Within DFT-LDA, La3P2S in P-3m1 (remark: doubtful) is found to have a near-Fermi-level density of states (DOS, window half-width ≈ 0.4 eV) of 0.301 states/eV per atom.
Within MACE-MPA-0 (machine-learned potential), Te replacing Si (site 1 of 2) in SiO2 (silica) in C2/c (1 in every 12 substituted) is found to have a substitution energy E_sub of 6.61 eV.
Within optPBE-vdW, Pt substituting for Ti (site 1 of 2) in D024 TiPd3 in P63/mmc (1 in 12) is found to have a near-Fermi-level density of states (DOS, window half-width ≈ 0.4 eV) of 0.469 states/eV per atom.
Within r²SCAN, Co5NiAl2 intermetallic in Amm2 is found to have a near-Fermi-level density of states (DOS, window half-width ≈ 0.4 eV) of 0.909 states/eV per atom, a spin polarization ratio near the Fermi energy of -64.56 % and a maximum local spin moment of 1.647 μB.
Within r²SCAN, Ag5Au3Sn intermetallic in Imm2 is found to have a formation enthalpy of -0.04 eV atom⁻¹.
The (10-10) surface of Fe2Co2PtNi intermetallic in P-3m1 (10.5 Å thick layer) was studied in PBEsol+DMFT, where its maximum PM-phase persistent d-shell moment equals 2.766 μB and its largest instantaneous d-shell magnetic moment equals 2.913 μB.
The (001) surface of IrBi2 intermetallic in C2/m (11.7 Å thick layer) was studied in GGA-PBEsol, where its nearest-neighbor distance averaged over all atoms equals 2.732 Å, its slab thickness between the outermost nuclei equals 9.696 Å and its shortest interatomic distance equals 2.679 Å.
Within r²SCAN, Fe replacing W in WAl5 intermetallic in P6322 (1 in every 6 substituted) is found to have a substitution energy E_sub of 1.20 eV.
A (101) slab of Ti4SiBi2 (~9 Å thick, indexed on the ordered crystal's axes, outermost Ti replaced by Sc) was studied in r²SCAN, where its net spin moment equals 0.51 μ_B/atom.
LaCoIr intermetallic in Imma was studied in GGA-PBEsol, where its near-Fermi-level density of states (DOS, window half-width ≈ 0.4 eV) equals 1.206 states/eV per atom, its Hill shear modulus equals 48.51 GPa, its Hill Young's modulus EH equals 132.4 GPa, its frequency of the highest optical mode at Γ in the computed cell equals 216.9 cm-1, its energy relative to the composition-weighted average of LaIr2 and LaCo2 in their Fd-3m forms equals -31.62 meV atom⁻¹ and its VRH Poisson's ratio equals 0.364.
The (110) surface of HfTiAuCu in P4mm (9.3 Å film) was studied in HISS (remark: doubtful: it includes the strain energy of another functional's geometry), where its surface energy per unit area equals 1.87 J/m^2.
Neutral Cu on the Se site (next to 1 Cu and 3 Ti) in copper titanium indium selenide CuTi4InSe8 in I-4m2 (periodic cell with 28 atoms) was studied in r²SCAN, where its near-Fermi-level density of states (DOS, window half-width ≈ 0.4 eV) equals 0.350 states/eV per atom, its spin polarization ratio near the Fermi energy equals 55.40 %, its total spin moment per cell equals 7.287 μB and its maximum local spin moment equals 0.924 μB.